Simulation summary

Q: What does r²SCAN-D4//PBE0-D3(BJ) give for the gas-phase reaction IrH(PF3)4 → Ir(PF3)4 + H (remark: not checked against measurements)?
A: The BDE at 298 K is 337.3 kJ/mol.

Task: estimate the PBEsol + Kubo-Greenwood result for amorphous solid Ir65N35 (rapidly cooled from the melt, vibrations excluded) (remark: the same calculation in r2SCAN missed its lab check on glasses; some light atoms bonded to each other; partly a metal with trapped N2 molecules; its elements have begun to separate, so it may depend on the cell's size; not fully relaxed; a learned potential made the glass).
Answer: ρ(T → 0) 161 μΩ-cm